DFT results

[Boltzmann equation in PET-MAD, on a structure that the potential relaxed and DFT didn't] ordered CsIn0.5Ga0.5O2 (Pbca), temperature: 300: share of the heat-carrying phonons' scattering that is by four-phonon collisions at 300 K by the Boltzmann equation in a learned potential = 29.1 %, free path beyond which half of the heat is carried at 300 K by the Boltzmann equation in a learned potential = 5.5 nm, lattice thermal conductivity along a at 300 K by the Boltzmann equation in a learned potential = 0.86 W/(m K), lattice thermal conductivity along b at 300 K by the Boltzmann equation in a learned potential = 0.70 W/(m K), lattice thermal conductivity along c at 300 K by the Boltzmann equation in a learned potential = 0.84 W/(m K)
[Boltzmann equation in PET-OMat, on a structure that the potential relaxed and DFT didn't] CeSn7O16 (Fmmm), temperature: 300: share of the heat-carrying phonons' scattering that is by four-phonon collisions at 300 K by the Boltzmann equation in a learned potential = 6.7 %, free path beyond which half of the heat is carried at 300 K by the Boltzmann equation in a learned potential = 37.0 nm, lattice thermal conductivity along a at 300 K by the Boltzmann equation in a learned potential = 11.70 W/(m K), lattice thermal conductivity along b at 300 K by the Boltzmann equation in a learned potential = 10.45 W/(m K), lattice thermal conductivity along c at 300 K by the Boltzmann equation in a learned potential = 18.84 W/(m K)
[Boltzmann equation in PET-MAD, on a structure that the potential relaxed and DFT didn't] ordered AuIn0.25Ga0.75O2 (P63/mmc), temperature: 300, grain: 50: share of the heat-carrying phonons' scattering that is by four-phonon collisions at 300 K by the Boltzmann equation in a learned potential = 8.2 %, free path beyond which half of the heat is carried at 300 K by the Boltzmann equation in a learned potential = 84.7 nm, lattice thermal conductivity along a at 300 K by the Boltzmann equation in a learned potential = 9.25 W/(m K), lattice thermal conductivity along b at 300 K by the Boltzmann equation in a learned potential = 9.25 W/(m K), lattice thermal conductivity along c at 300 K by the Boltzmann equation in a learned potential = 18.79 W/(m K), mean lattice thermal conductivity in grains of 50 nm at 300 K by the Boltzmann equation in a learned potential = 5.01 W/(m K)
[Boltzmann equation in PET-MAD, on a structure that the potential relaxed and DFT didn't] B4CrMo3Na4P16Si4 (R3m), temperature: 300: share of the heat-carrying phonons' scattering that is by four-phonon collisions at 300 K by the Boltzmann equation in a learned potential = 7.1 %, free path beyond which half of the heat is carried at 300 K by the Boltzmann equation in a learned potential = 55.8 nm, lattice thermal conductivity along a at 300 K by the Boltzmann equation in a learned potential = 14.29 W/(m K), lattice thermal conductivity along b at 300 K by the Boltzmann equation in a learned potential = 14.29 W/(m K), lattice thermal conductivity along c at 300 K by the Boltzmann equation in a learned potential = 2.34 W/(m K)